Zr₇N₆Cl₂ (P3̄m1), spin-orbit: if heavy | r²SCAN | lowest principal resistivity ρ_min at 300 K (phonon scattering only): 55.06 micro-ohm cm | electrical resistivity anisotropy ratio (max/min): 47.30 | phonon-limited resistivity at 77 K from the Ziman formula (r2SCAN, including any spin-orbit correction): 11.33 micro-ohm cm | (1/ρ)(dρ/dT) of the phonon-limited resistivity at 300 K in r2SCAN with any SOC correction: 0.392 % per K | Drude momentum relaxation time of electrons at 300 K in r2SCAN, with any spin-orbit coupling correction included: 3.4 fs | bare plasma frequency from the r2SCAN functional, after any correction for spin-orbit effects: 4.20 eV
MgPd5Te2 (I4/mmm) | GGA-PBEsol | lowest principal resistivity ρ_min at 300 K (phonon scattering only): 34.52 micro-ohm cm | electrical resistivity anisotropy ratio (max/min): 1.28 | phonon-limited electrical resistivity at 77 K from the Ziman formula: 7.59 micro-ohm cm | temperature coefficient of the phonon-limited resistivity at 300 K: 0.346 % per K | electron momentum relaxation time at 300 K (Drude model): 8.8 fs | ħω_p (PBEsol): 3.86 eV
BeZr₂BN (R3m) | GGA-PBEsol | lowest principal resistivity ρ_min at 300 K (phonon scattering only): 10.25 micro-ohm cm | electrical resistivity anisotropy ratio (max/min): 1.24 | phonon-limited electrical resistivity at 77 K from the Ziman formula: 0.59 micro-ohm cm | temperature coefficient of the phonon-limited resistivity at 300 K: 0.495 % per K | electron momentum relaxation time at 300 K (Drude model): 34.7 fs | ħω_p (PBEsol): 3.46 eV
inverse Heusler CoFe₂Si | GGA-PBEsol | lowest principal resistivity ρ_min at 300 K (phonon scattering only): 10.27 micro-ohm cm | mean spin polarization of the phonon-limited electrical conductivity: 38 % | magnitude of the mean phonon-limited current spin polarization: 38 % | max. current spin polarization P_max over all directions (e–ph scattering only): 38 %